strontium metasilicate (SrSiO3) (space group Pm-3m), H dopant on an O site, sublattice concentration 1/24 by MS1 → net spin moment of the cell 1 μB, largest spin moment on one atom 0.256 μB
Pb3TiSn2O9 (lead titanium tin oxide) (space group P3m1), neutral missing Sn atom (site 1 of 2), supercell of 30 atoms by vdW-DF (remark: doubtful: the moment doesn't fit the electron count, so bands are partly filled on this k-mesh) → net spin moment of the cell 2.502 μB, largest spin moment on one atom 0.762 μB
chalcopyrite zinc germanium diarsenide (space group I-42d), Cl dopant on an As site, sublattice concentration 1/16 by DFT-LDA → net spin moment of the cell 0.006 μB, largest spin moment on one atom 0.001 μB
AgNCO (space group P21/m), Pd dopant on an Ag site, sublattice concentration 1/8 by GGA-PBEsol → net spin moment of the cell 1 μB, largest spin moment on one atom 0.616 μB